r²SCAN+rVV10 predicts that a Cl atom (bonded to 3 Mo of the surface) of the adsorbed product of the step SiH2Cl2 → SiH2Cl* + Cl* on clean Mo(110) (adsorbed at a surface density of 0.89 × 10¹⁴ per cm²) (remark: the product may have lower forms) has a shortest Cl–Mo_surf bond distance of 2.51 Å, a longest adsorbate–surface Cl–Mo bond of 2.57 Å and a height above the topmost non-hydrogen atom of the adsorbate-free surface of 2.0 Å. rev-vdW-DF2 predicts that a single Nb adatom on uncoated TiN(100) (remark: the same calculation in r2SCAN+rVV10 missed its lab check on metal adatoms; the program warned about an electronic state) has an E_ads (vs. isolated atom, negative = bound) of -3.887 eV.